{"compound": "Ta2Ni3Rh3", "space_group": "Pmmm", "method": "PBEsol", "calculated band gap [eV]": 0.00}
{"compound": "LiLa2Ni4Ge3", "space_group": "P-4m2", "method": "r2SCAN", "calculated band gap [eV]": 0.00}
{"compound": "NaCa2Cl5", "space_group": "Cmcm", "method": "HSE06", "calculated band gap [eV]": 6.63}
{"compound": "zirconium nitride bromide", "space_group": "Pmmn", "system": "start: HSE06", "method": "GW (G0W0@HSE06)", "calculated band gap [eV]": 3.42}
{"compound": "Sr2CdBi2", "space_group": "Cmc2_1", "method": "HSE06 with spin-orbit coupling", "calculated band gap [eV]": 0.00}
{"compound": "chalcopyrite lithium indium ditelluride", "space_group": "I-42d", "method": "an optimally tuned hybrid with spin-orbit coupling", "calculated band gap [eV]": 2.52, "experimental value": "band gap = 1.5 eV (tetragonal, direct)"}
{"compound": "La3SbO7", "space_group": "Cmcm", "method": "HSE06", "calculated band gap [eV]": 4.65}
{"compound": "Ba2TmInSe5", "space_group": "Cmc2_1", "method": "r2SCAN+rVV10", "remark": "4f levels left out", "calculated band gap [eV]": 1.63}
{"compound": "RbIn11(PF6)12", "space_group": "P-3m1", "method": "HSE06", "calculated band gap [eV]": 5.75}
{"compound": "Zr2Cu2Ga3", "space_group": "I4/mmm", "method": "r2SCAN", "calculated band gap [eV]": 0.00}
{"compound": "Cu12OsO4(PO4)3", "space_group": "Cm", "method": "r2SCANh", "calculated band gap [eV]": 1.20}
{"compound": "double perovskite Ba2MgTeO6", "method": "HSEsol", "calculated band gap [eV]": 4.29}
{"compound": "Pd7In", "space_group": "I4/mmm", "method": "r2SCAN", "calculated band gap [eV]": 0.00}
{"compound": "Mg8Zn8Si16SbAs31", "space_group": "P1", "method": "r2SCANh", "calculated band gap [eV]": 1.89}
{"compound": "Ag2Al2Se3S", "space_group": "C2", "method": "HSE06", "calculated band gap [eV]": 2.49}
{"compound": "CeMg2Rh", "space_group": "Cmcm", "method": "r2SCAN", "calculated band gap [eV]": 0.00}